Computed values

r²SCAN+rVV10 predicts that Y₅GaS₄ [Cmcm] has a bulk modulus B0 of 96 GPa.